DFT results

SevenNet-l3i5 (machine-learned potential) run on Cu₆BiSn in P6̄m2 finished: elastic stiffness coefficient c44 = 28.79 GPa, Voigt-Reuss-Hill Poisson ratio ν_VRH = 0.439